First-principles data

r²SCAN gives TiAuGa in Immm, No. 71 a ρλ figure of merit along the worst transport axis of 42.1 ×10⁻¹⁶ Ω m².
r²SCAN gives Al7BN8 in Cm an average electron effective mass of 0.46 m0.
r2SCAN+rVV10 predicts that Hg2PdF4 in Immm, No. 71 has an enthalpy of formation of -1.4 eV/atom.
r2SCAN+rVV10 predicts that FrAgS in Cmcm has an average electron effective mass of 0.38 m0.
r²SCAN predicts that Mg2Ni2H5 in P4/mmm, No. 123 has a light transmittance τ_v of a 10 nm layer of 36 %, a hyperbolic bandwidth of 0.09 eV and a mean interband ε″ (800–2500 nm) of 9.0.
r²SCAN gives Ba2TaO4 in I4/mmm, No. 139 an absolute value of the nuclear quadrupole coupling constant of tantalum of 634 MHz and a highest Ta NQR frequency of 136 MHz.
r²SCAN gives SrAg3Ge2 in C2/m an absorptive part of the interband relative permittivity at 0.5 eV of 72, an absorptive part of the interband relative permittivity at 0.75 eV of 31, an absorptive part of the interband relative permittivity at 1 eV of 20, an absorptive part of the interband relative permittivity at 1.25 eV of 16, an absorptive part of the interband relative permittivity at 1.5 eV of 14 and an absorptive part of the interband relative permittivity at 2 eV of 11.
r2SCAN+rVV10 predicts that GaSnBrCl4 in C2/m, No. 12 has a V_zz(Br) of -21.4 ×10²¹ V/m², a bromine electric field gradient (EFG) asymmetry parameter of 0.55, an absolute value of the nuclear quadrupole coupling constant of bromine of 160 MHz and a highest Br NQR frequency of 83.8 MHz.
r2SCAN+U+rVV10 shifted to the HSE06 gap gives RbVBr3 in P-3c1 a long-wavelength limit of the optical refractive index n_∞ of 1.83, a clamped-ion dielectric permittivity ε(∞) of 3.34, an optical constant n at 589 nm of 1.86, an optical birefringence (λ → ∞) of 0.042, a birefringence at 589 nm of 0.049 and an Abbe's number of 33.
r²SCAN predicts that V5Ru2Rh in I4/mmm has a local magnetic moment on Ru of -0.29 Bohr magnetons and a local magnetic moment on Rh of 0.30 Bohr magnetons.
r2SCAN+rVV10 predicts that CrGeSe3 in R-3, No. 148 has an average net Bader charge per Cr atom of 1.25 e, an average net Bader charge per Ge atom of 0.74 e and an average net Bader charge per Se atom of -0.66 e.
r²SCAN predicts that CrFeAs2 in Pnnm has a NN Fe–As separation of 2.50 angstrom and a NN Cr–As separation of 2.52 angstrom.